First-principles data

strontium manganese osmium oxide Sr4MnOsO8 in Cmmm, No. 65; PBE+U; largest on-site spin moment 3.820 μB
hafnium platinum sulfide HfPtS4 in P2/m, No. 10, +1.6% uniaxial strain along [001], other dimensions held; GW (G₀W₀@PBE) (remark: doubtful: the step to a band edge, which was taken from another method's bands, may not hold here); calculated direct gap E_g,dir 1.541 eV
Fe7Co intermetallic in P2/m, No. 10, +1.6% biaxial strain in the (100) plane; GGA-PBE; a 2.437 angstrom; unit-cell parameter b 4.077 angstrom; c-axis length 9.476 angstrom; calculated density 7.970 g/cm³; mean NN distance 2.437 angstrom; shortest Co–X distance (X in the first shell) 2.437 angstrom
Co2PtNiGe8 in C2/m; PET-OMat-S (machine-learned potential) (remark: without LO-TO splitting); top zone-centre optical mode 236 cm-1
palladium gold tin antimonide PdAuSn4Sb4 in C222, No. 21; LAK (remark: doubtful: it includes the strain energy of another functional's geometry); E_f 0.20 eV/atom
hafnium zirconium tin sulfide HfZr2SnS8 in C2/m, No. 12; PET-OMAD-S (machine-learned potential); G_VRH 25.47 GPa; polycrystalline Young's modulus (Hill) 63.28 GPa
RuFeCd2O6 in Cmcm; r²SCAN; net magnetic moment μ 0.59 μB/atom
hafnium zinc silicide Hf4ZnSi in I422, No. 97, -1% uniaxial strain along [110]; PET-OMAD-S (machine-learned potential); atomic volume 18.5 A^3/atom